Simulation summary

When V_O near the SiO₂/polar-face 4H-SiC interface (model 3) (d = 3.8 Å into a-SiO₂ from interface 1, 4H-SiC(0001) Si face / a-SiO₂, 2 Si nearest neighbors) is calculated with HISS (remark: one site in one model; a metastable level in HSE06; includes a wider rearrangement of the stack; the carrier is trapped on other atoms nearby; its rebonding leaves an atom further out short of a bond; not converged with the cell's size; the same calculation in HSE06 missed its lab check), the (+2/+1) charge transition level above the VBM of 4H-SiC is 1.98 eV.